Calculated properties

## orthorhombic GaInNAs (Pmn2₁, orthorhombic)
r²SCAN results
remark: without LO-TO splitting
highest zone-center phonon: 575 cm⁻¹

## rhombohedral copper chromium selenide CuCrSe₂ (R3m, rhombohedral), P = 15 GPa
r²SCAN results
lattice constant a: 3.523 Å
lattice constant c: 18.63 Å
density: 6.805 g/cm³
mean distance to the nearest neighbour: 2.304 Å
shortest distance from Cr to its first shell of neighbours: 2.418 Å
longest distance from Cr to its first shell of neighbours: 2.682 Å
experimental value: CuCrSe2 (R3m) at ambient pressure: a = 3.669, c = 19.4 Å

## orthorhombic Ba-Mg-Au-Ga compound BaMgAuGa₂ (Imm2, orthorhombic)
DFT-LDA results
volume: 22.4 Å³ per atom

## In2AlBAs4 (Amm2), at 1 GPa
GGA-PBEsol results
remark: without LO-TO splitting
highest zone-center phonon: 536 cm⁻¹